Calculated properties

compound  symmetry  system  theory  remark  net magnetic moment μ [μ_B/atom]
Nb2MnCu9  P4/mmm  on the lattice of Nb2MnPt9  PBEsol  -  0.44
tetragonal Pt5Ni2RuTi2  P4/mmm  -  r2SCAN  -  0.28
orthorhombic Pd2Co2Si  Cmmm  -  r2SCAN  -  0.67
trigonal Pt3VSe4Te4  P3m1  in the ferromagnetic phase  vdW-DF2  -  0.13
cubic CuMn4Te8  F-43m  -  HSE03  -  1.02
SmGd2AlN  P4/mmm  -  HSE06  -  3.95
ZrMnGe  I4/mmm  +2.25% uniaxial strain along [001], other dimensions held  SCAN  -  0.84
tetragonal Ru2CaSrO6  P4/mmm  using the SrCaSn2O6 cell parameters  PBEsol  -  0.41
tetragonal Ni5Fe2V  I4/mmm  -  SCAN+rVV10  doubtful  0.81
MoRuCoAl  Pmmm  on the lattice of TaRuCoAl  HSEsol  -  0.49
monoclinic PdCo2Fe2Ni2  Cm  R3m-ordered, unlike-pair fraction 0%  r2SCAN-L  -  1.49
tetragonal Pd6CrY  P4/mmm  -  N12  not the ground state  0.35
tetragonal AlFe2Hf  P4/mmm  P4/mmm-ordered, unlike-pair fraction 67%  TM  -  0.18
hexagonal Fe2CuAgO4  P-6m2  -  LDA+U  -  1.25
MnMoP2  P63/mmc  -  PBEsol  -  0.35
tetragonal Mg2Fe2OTe3  P-4m2  90° magnetic spiral  PBEsol  -  0.00